Computed values

Within r2SCAN with HSE06 band edges, W3Re on amorphous SiO2 (remark: a learned potential made the glass; doubtful) is found to have a hole barrier of 5.01 eV.
Within r2SCAN+rVV10, Pm-3m Ti3AlC(100) on Cmcm CrB(010) is found to have a work of separation of 6.74 J/m², a shortest distance across of 1.99 Å and a contact potential of 0.122 eV.
Within r2SCAN+rVV10, hexagonal Mg(101̄0) grown on orthorhombic YFeO₃(110) is found to have a shortest distance across of 1.95 Å and an interface dipole of 0.672 eV.
an Ir(001)/LiNbO₃(112̄0) stack was studied in r2SCAN+rVV10 (remark: this method failed a lab check: a work of adhesion's change between two substrates), where its work of separation equals 1.62 J/m², its work of adhesion (at most twice the metal's surface energy) equals 1.62 J/m² and its contact angle equals 123 degrees.
Ag(001) on N-ended Ti3AlN(001) (antiperovskite structure) was studied in r2SCAN+rVV10, where its work of separation equals 1.73 J/m², its work of adhesion (at most twice the metal's surface energy) equals 1.73 J/m², its contact angle equals 70.5 degrees and its spacing equals 2.33 Å.
Within r2SCAN+rVV10, cubic CdTe(100) grown on orthorhombic BaTiO₃(100), fit 2 is found to have a work of separation of 0.597 J/m², a shortest distance across of 2.19 Å and an interface dipole of 2.53 eV.
monoclinic La₂Si₂O₇(001) grown on tetragonal AgGaSe₂(110) was studied in r2SCAN+rVV10, where its work of separation equals 0.669 J/m², its shortest distance across equals 1.92 Å and its interface dipole equals -0.299 eV.
the AlₓGa₁₋ₓN (x = 0.1875)–In₀.₀₆₂₅Al₀.₂₅Ga₀.₆₈₇₅N heterointerface, pseudomorphic on Al₀.₁₈₇₅Ga₀.₈₁₂₅N(0001) was studied in HSE06 + SOC (remark: this method failed a lab check: barrier for holes), where its hole barrier from the first layer into the second equals 5.32e-05 eV.
InP(001) with a GdSi overlayer was studied in r²SCAN, where its interface energy equals -0.323 J/m².
I4/mmm MoSi2(001) on Pmn21 Cu2HgSiSe4(010) was studied in r2SCAN+rVV10 with HSE06 band edges (remark: this method failed a lab check: a barrier's change between two metals on one substrate), where its electron barrier equals -0.0706 eV and its hole barrier equals 1.11 eV.
the rhombohedral KErTe₂(101̄1)/orthorhombic InPO₄(010) heterojunction was studied in r2SCAN+rVV10 with HSE06 band edges (remark: 4f levels left out), where its valence offset (film less substrate) equals 3.56 eV and its conduction offset (film less substrate) equals 0.675 eV.
a CoAl(110)/Sr-ended SrHfO₃(101) stack was studied in r2SCAN+rVV10 with HSE06 band edges, where its electron barrier equals 2.13 eV.